Calculated properties

formula & system & method & remark & result \\
\hline
isolated neutral Ar–Ba atom pair & lowest electronic state found, the interaction energy over the bare nuclei's repulsion & scalar-relativistic r2SCAN & not checked against measurements & screening function at an interatomic distance of 0.25 Å 0.177; screening function at an interatomic distance of 0.3 Å 0.138; screening function at an interatomic distance of 0.35 Å 0.109; screening function at an interatomic distance of 0.4 Å 0.0876; screening function at an interatomic distance of 0.45 Å 0.0718; screening function at an interatomic distance of 0.5 Å 0.0597 \\
an isolated pair of neutral Mg and Pd atoms & lowest electronic state found, the interaction energy over the bare nuclei's repulsion & scalar-relativistic r2SCAN & not checked against measurements & screening function at an interatomic distance of 0.2 Å 0.253; screening function at an interatomic distance of 0.25 Å 0.194; screening function at an interatomic distance of 0.3 Å 0.153; screening function at an interatomic distance of 0.35 Å 0.124; screening function at an interatomic distance of 0.4 Å 0.102; screening function at an interatomic distance of 0.45 Å 0.0824 \\
isolated neutral Ga–Ru atom pair & lowest electronic state found, the interaction energy over the bare nuclei's repulsion & scalar-relativistic r2SCAN & not checked against measurements & screening function at an interatomic distance of 0.3 Å 0.131; screening function at an interatomic distance of 0.35 Å 0.103; screening function at an interatomic distance of 0.4 Å 0.0813; screening function at an interatomic distance of 0.45 Å 0.0659; screening function at an interatomic distance of 0.5 Å 0.0534; screening function at an interatomic distance of 0.6 Å 0.0334 \\
isolated neutral Tc–Sb atom pair & lowest electronic state found, the interaction energy over the bare nuclei's repulsion & scalar-relativistic r2SCAN & not checked against measurements; r2SCAN's free Tc atom has a configuration that isn't the lowest in CCSD(T) & screening function at an interatomic distance of 1.1 Å 0.00574; screening function at an interatomic distance of 1.2 Å 0.00415; screening function at an interatomic distance of 1.3 Å 0.00296; screening function at an interatomic distance of 1.4 Å 0.00211; screening function at an interatomic distance of 1.5 Å 0.00147; screening function at an interatomic distance of 1.6 Å 0.000984 \\
isolated neutral Fe–Hg atom pair & lowest electronic state found, the interaction energy over the bare nuclei's repulsion & scalar-relativistic r2SCAN & not checked against measurements & screening function at an interatomic distance of 0.8 Å 0.0119; screening function at an interatomic distance of 0.9 Å 0.00818; screening function at an interatomic distance of 1 Å 0.00576; screening function at an interatomic distance of 1.1 Å 0.00409; screening function at an interatomic distance of 1.2 Å 0.00294; screening function at an interatomic distance of 1.3 Å 0.00212 \\
isolated neutral Y–Lu atom pair & lowest electronic state found, the interaction energy over the bare nuclei's repulsion & scalar-relativistic r2SCAN & not checked against measurements & screening function at an interatomic distance of 0.8 Å 0.0113; screening function at an interatomic distance of 0.9 Å 0.00785; screening function at an interatomic distance of 1 Å 0.00544; screening function at an interatomic distance of 1.1 Å 0.00380; screening function at an interatomic distance of 1.2 Å 0.00269; screening function at an interatomic distance of 1.3 Å 0.00190 \\
isolated neutral Hg–Pb atom pair & lowest electronic state found, the interaction energy over the bare nuclei's repulsion & scalar-relativistic r2SCAN & not checked against measurements; lacks spin-orbit coupling, which matters here & screening function at an interatomic distance of 1.2 Å 0.00224; screening function at an interatomic distance of 1.3 Å 0.00160; screening function at an interatomic distance of 1.4 Å 0.00113; screening function at an interatomic distance of 1.5 Å 0.000788; screening function at an interatomic distance of 1.6 Å 0.000547; screening function at an interatomic distance of 1.8 Å 0.000255 \\
isolated neutral Rb–Lu atom pair & lowest electronic state found, the interaction energy over the bare nuclei's repulsion & scalar-relativistic r2SCAN & not checked against measurements & screening function at an interatomic distance of 1.4 Å 0.00165; screening function at an interatomic distance of 1.5 Å 0.00124; screening function at an interatomic distance of 1.6 Å 0.000936; screening function at an interatomic distance of 1.8 Å 0.000541; screening function at an interatomic distance of 2 Å 0.000317; screening function at an interatomic distance of 2.2 Å 0.000184 \\
isolated neutral B–Tc atom pair & lowest electronic state found, the interaction energy over the bare nuclei's repulsion & scalar-relativistic r2SCAN & not checked against measurements; r2SCAN's free Tc atom has a configuration that isn't the lowest in CCSD(T) & screening function at an interatomic distance of 0.7 Å 0.0355; screening function at an interatomic distance of 0.8 Å 0.0238; screening function at an interatomic distance of 0.9 Å 0.0156; screening function at an interatomic distance of 1 Å 0.00986; screening function at an interatomic distance of 1.1 Å 0.00572; screening function at an interatomic distance of 1.2 Å 0.00283 \\
isolated neutral Zr–Te atom pair & lowest electronic state found, the interaction energy over the bare nuclei's repulsion & scalar-relativistic r2SCAN & not checked against measurements; r2SCAN's free Zr atom has a configuration that isn't the lowest in CCSD(T) & screening function at an interatomic distance of 1.1 Å 0.00625; screening function at an interatomic distance of 1.2 Å 0.00465; screening function at an interatomic distance of 1.3 Å 0.00343; screening function at an interatomic distance of 1.4 Å 0.00251; screening function at an interatomic distance of 1.5 Å 0.00180; screening function at an interatomic distance of 1.6 Å 0.00127 \\
an isolated pair of neutral K and Ca atoms & lowest electronic state found, the interaction energy over the bare nuclei's repulsion & scalar-relativistic r2SCAN & not checked against measurements & screening function at an interatomic distance of 1.8 Å 0.00246; screening function at an interatomic distance of 2 Å 0.00158; screening function at an interatomic distance of 2.2 Å 0.00107; screening function at an interatomic distance of 2.4 Å 0.000765; screening function at an interatomic distance of 2.6 Å 0.000550; screening function at an interatomic distance of 2.8 Å 0.000389 \\
isolated neutral B–Zr atom pair & lowest electronic state found, the interaction energy over the bare nuclei's repulsion & scalar-relativistic r2SCAN & not checked against measurements & screening function at an interatomic distance of 0.125 Å 0.406; screening function at an interatomic distance of 0.15 Å 0.352; screening function at an interatomic distance of 0.2 Å 0.273; screening function at an interatomic distance of 0.25 Å 0.221; screening function at an interatomic distance of 0.3 Å 0.181; screening function at an interatomic distance of 0.35 Å 0.146 \\
an isolated pair of neutral Be and Co atoms & lowest electronic state found, the interaction energy over the bare nuclei's repulsion & scalar-relativistic r2SCAN & not checked against measurements; r2SCAN's free Co atom has a configuration that isn't the lowest in CCSD(T) & screening function at an interatomic distance of 1.2 Å 0.00379; screening function at an interatomic distance of 1.3 Å 0.00205; screening function at an interatomic distance of 1.4 Å 0.000799; screening function at an interatomic distance of 1.5 Å -8.87e-05; screening function at an interatomic distance of 1.6 Å -0.000702 \\
an isolated pair of neutral Sr and Y atoms & lowest electronic state found, the interaction energy over the bare nuclei's repulsion & scalar-relativistic r2SCAN & not checked against measurements & screening function at an interatomic distance of 1.3 Å 0.00399; screening function at an interatomic distance of 1.4 Å 0.00298; screening function at an interatomic distance of 1.5 Å 0.00221; screening function at an interatomic distance of 1.6 Å 0.00163; screening function at an interatomic distance of 1.8 Å 0.000879; screening function at an interatomic distance of 2 Å 0.000470 \\
isolated neutral Cd–Ta atom pair & lowest electronic state found, the interaction energy over the bare nuclei's repulsion & scalar-relativistic r2SCAN & not checked against measurements; lacks spin-orbit coupling, which matters here & screening function at an interatomic distance of 1.1 Å 0.00356; screening function at an interatomic distance of 1.2 Å 0.00252; screening function at an interatomic distance of 1.3 Å 0.00179; screening function at an interatomic distance of 1.4 Å 0.00128; screening function at an interatomic distance of 1.5 Å 0.000915; screening function at an interatomic distance of 1.6 Å 0.000654 \\
isolated neutral Mg–K atom pair & lowest electronic state found, the interaction energy over the bare nuclei's repulsion & scalar-relativistic r2SCAN & not checked against measurements & screening function at an interatomic distance of 0.125 Å 0.435; screening function at an interatomic distance of 0.15 Å 0.381; screening function at an interatomic distance of 0.2 Å 0.294; screening function at an interatomic distance of 0.25 Å 0.231; screening function at an interatomic distance of 0.3 Å 0.187; screening function at an interatomic distance of 0.35 Å 0.157 \\
an isolated pair of neutral Si and Lu atoms & lowest electronic state found, the interaction energy over the bare nuclei's repulsion & scalar-relativistic r2SCAN & not checked against measurements & screening function at an interatomic distance of 0.6 Å 0.0323; screening function at an interatomic distance of 0.7 Å 0.0221; screening function at an interatomic distance of 0.8 Å 0.0157; screening function at an interatomic distance of 0.9 Å 0.0114; screening function at an interatomic distance of 1 Å 0.00813; screening function at an interatomic distance of 1.1 Å 0.00573 \\
isolated neutral Y–Cs atom pair & lowest electronic state found, the interaction energy over the bare nuclei's repulsion & scalar-relativistic r2SCAN & not checked against measurements & screening function at an interatomic distance of 0.8 Å 0.0164; screening function at an interatomic distance of 0.9 Å 0.0119; screening function at an interatomic distance of 1 Å 0.00896; screening function at an interatomic distance of 1.1 Å 0.00683; screening function at an interatomic distance of 1.2 Å 0.00522; screening function at an interatomic distance of 1.3 Å 0.00401 \\
an isolated pair of neutral Cu and Pt atoms & lowest electronic state found, the interaction energy over the bare nuclei's repulsion & scalar-relativistic r2SCAN & not checked against measurements; lacks spin-orbit coupling, which matters here & screening function at an interatomic distance of 1.6 Å 0.000324; screening function at an interatomic distance of 1.8 Å 1.11e-05; screening function at an interatomic distance of 2 Å -0.000129; screening function at an interatomic distance of 2.2 Å -0.000182 \\
an isolated pair of neutral Ti and Cu atoms & lowest electronic state found, the interaction energy over the bare nuclei's repulsion & scalar-relativistic r2SCAN & not checked against measurements; r2SCAN's free Ti atom has a configuration that isn't the lowest in CCSD(T) & screening function at an interatomic distance of 0.8 Å 0.0165; screening function at an interatomic distance of 0.9 Å 0.0114; screening function at an interatomic distance of 1 Å 0.00779; screening function at an interatomic distance of 1.1 Å 0.00524; screening function at an interatomic distance of 1.2 Å 0.00347; screening function at an interatomic distance of 1.3 Å 0.00227 \\
isolated neutral K–Cu atom pair & lowest electronic state found, the interaction energy over the bare nuclei's repulsion & scalar-relativistic r2SCAN & not checked against measurements & screening function at an interatomic distance of 1.8 Å 0.000271; screening function at an interatomic distance of 2 Å -5.94e-05; screening function at an interatomic distance of 2.2 Å -0.000279 \\
isolated neutral As–Ta atom pair & lowest electronic state found, the interaction energy over the bare nuclei's repulsion & scalar-relativistic r2SCAN & not checked against measurements; lacks spin-orbit coupling, which matters here & screening function at an interatomic distance of 1.6 Å 0.000461; screening function at an interatomic distance of 1.8 Å 3.87e-05; screening function at an interatomic distance of 2 Å -0.000167; screening function at an interatomic distance of 2.2 Å -0.000246 \\
isolated neutral Li–Au atom pair & lowest electronic state found, the interaction energy over the bare nuclei's repulsion & scalar-relativistic r2SCAN & not checked against measurements & screening function at an interatomic distance of 0.4 Å 0.0874; screening function at an interatomic distance of 0.45 Å 0.0705; screening function at an interatomic distance of 0.5 Å 0.0573; screening function at an interatomic distance of 0.6 Å 0.0389; screening function at an interatomic distance of 0.7 Å 0.0271; screening function at an interatomic distance of 0.8 Å 0.0191 \\
isolated neutral Zn–Lu atom pair & lowest electronic state found, the interaction energy over the bare nuclei's repulsion & scalar-relativistic r2SCAN & not checked against measurements & screening function at an interatomic distance of 0.8 Å 0.0109; screening function at an interatomic distance of 0.9 Å 0.00730; screening function at an interatomic distance of 1 Å 0.00501; screening function at an interatomic distance of 1.1 Å 0.00348; screening function at an interatomic distance of 1.2 Å 0.00243; screening function at an interatomic distance of 1.3 Å 0.00170 \\
an isolated pair of neutral Mg and V atoms & lowest electronic state found, the interaction energy over the bare nuclei's repulsion & scalar-relativistic r2SCAN & not checked against measurements; r2SCAN's free V atom has a configuration that isn't the lowest in CCSD(T) & screening function at an interatomic distance of 2.4 Å -0.000135; screening function at an interatomic distance of 2.6 Å -0.000326 \\
an isolated pair of neutral Sc and Re atoms & lowest electronic state found, the interaction energy over the bare nuclei's repulsion & scalar-relativistic r2SCAN & not checked against measurements & screening function at an interatomic distance of 0.3 Å 0.118; screening function at an interatomic distance of 0.35 Å 0.0917; screening function at an interatomic distance of 0.4 Å 0.0718; screening function at an interatomic distance of 0.45 Å 0.0565; screening function at an interatomic distance of 0.5 Å 0.0450; screening function at an interatomic distance of 0.6 Å 0.0296 \\
isolated neutral Be–Nb atom pair & lowest electronic state found, the interaction energy over the bare nuclei's repulsion & scalar-relativistic r2SCAN & not checked against measurements & screening function at an interatomic distance of 1.4 Å 0.00362; screening function at an interatomic distance of 1.5 Å 0.00258; screening function at an interatomic distance of 1.6 Å 0.00168; screening function at an interatomic distance of 1.8 Å 0.000306; screening function at an interatomic distance of 2 Å -0.000586; screening function at an interatomic distance of 2.2 Å -0.00101 \\
isolated neutral Li–Fe atom pair & lowest electronic state found, the interaction energy over the bare nuclei's repulsion & scalar-relativistic r2SCAN & not checked against measurements & screening function at an interatomic distance of 0.3 Å 0.188; screening function at an interatomic distance of 0.35 Å 0.149; screening function at an interatomic distance of 0.4 Å 0.119; screening function at an interatomic distance of 0.45 Å 0.0971; screening function at an interatomic distance of 0.5 Å 0.0804; screening function at an interatomic distance of 0.6 Å 0.0560 \\
isolated neutral Ge–Se atom pair & lowest electronic state found, the interaction energy over the bare nuclei's repulsion & scalar-relativistic r2SCAN & not checked against measurements & screening function at an interatomic distance of 0.6 Å 0.0372; screening function at an interatomic distance of 0.7 Å 0.0248; screening function at an interatomic distance of 0.8 Å 0.0160; screening function at an interatomic distance of 0.9 Å 0.0107; screening function at an interatomic distance of 1 Å 0.00730; screening function at an interatomic distance of 1.1 Å 0.00505 \\
isolated neutral O–Ga atom pair & lowest electronic state found, the interaction energy over the bare nuclei's repulsion & scalar-relativistic r2SCAN & not checked against measurements & screening function at an interatomic distance of 0.125 Å 0.411; screening function at an interatomic distance of 0.15 Å 0.354; screening function at an interatomic distance of 0.2 Å 0.268; screening function at an interatomic distance of 0.25 Å 0.211; screening function at an interatomic distance of 0.3 Å 0.171; screening function at an interatomic distance of 0.35 Å 0.136 \\
isolated neutral Br–In atom pair & lowest electronic state found, the interaction energy over the bare nuclei's repulsion & scalar-relativistic r2SCAN & not checked against measurements & screening function at an interatomic distance of 0.7 Å 0.0241; screening function at an interatomic distance of 0.8 Å 0.0168; screening function at an interatomic distance of 0.9 Å 0.0116; screening function at an interatomic distance of 1 Å 0.00797; screening function at an interatomic distance of 1.1 Å 0.00557; screening function at an interatomic distance of 1.2 Å 0.00394 \\
isolated neutral Ti–Cd atom pair & lowest electronic state found, the interaction energy over the bare nuclei's repulsion & scalar-relativistic r2SCAN & not checked against measurements & screening function at an interatomic distance of 0.3 Å 0.139; screening function at an interatomic distance of 0.35 Å 0.109; screening function at an interatomic distance of 0.4 Å 0.0874; screening function at an interatomic distance of 0.45 Å 0.0710; screening function at an interatomic distance of 0.5 Å 0.0586; screening function at an interatomic distance of 0.6 Å 0.0400 \\